First-principles data

ωB97M-V/C-PCM//B3LYP-D4 predicts that aqueous Si-Sn scission with HF2⁻ as the etching species (SiH2(OH)-SnH3 cluster for SiGeSn) (3 extra explicit H2O, [etchant] = 1 M, direct route, no adduct) (remark: this method missed its lab check) has a Gibbs free energy barrier at 25 °C (largest rise from the reactants or any preceding minimum) of 59.9 kJ mol⁻¹ and a log10 of the Eyring rate constant per bond (s⁻¹) at 25 °C and 1 M etchant of 2.3.
PBE0-D3(BJ)/SMD//B3LYP-D4 predicts that the aqueous cleavage of the Si-O bond of Si(OH)3-OSiH3 (a cluster model of SiO2) by OH⁻ (2 further explicit waters, etchant at 1 mol/L, associative path) (remark: this method missed its lab check) has a Gibbs free energy barrier at 25 °C (largest rise from the reactants or any preceding minimum) of 56.4 kJ mol⁻¹ and a log10 of the Eyring rate constant per bond (s⁻¹) at 25 °C and 1 M etchant of 2.9.
LC-ωPBE-D3(BJ)/SMD//B3LYP-D4 gives aqueous-phase B–O bond scission by OH⁻ in the borosilicate glass model cluster [B(OH)F2-OSiH3]⁻ (dissociative reaction path, 1 M etchant, 3 added explicit waters) (remark: this method missed its lab check; continuum solvation is poor at so high a charge) a Gibbs free energy barrier at 25 °C (largest rise from the reactants or any preceding minimum) of 103.7 kJ mol⁻¹ and a log10 of the Eyring rate constant per bond (s⁻¹) at 25 °C and 1 M etchant of -5.4.
ωB97M-V/SMD//B3LYP-D4 gives Si–O scission in Si(OH)3-OH by HF(aq) (extra explicit waters: 2, etchant: 1 M, mechanism: associative) (remark: this method missed its lab check) a Gibbs free energy barrier at 25 °C (largest rise from the reactants or any preceding minimum) of 65.5 kJ mol⁻¹, a log10 of the Eyring rate constant per bond (s⁻¹) at 25 °C and 1 M etchant of 1.3 and a log10 k_Eyring (second order, per bond, k in L mol⁻¹ s⁻¹, dilute limit, 25 °C) of 1.3.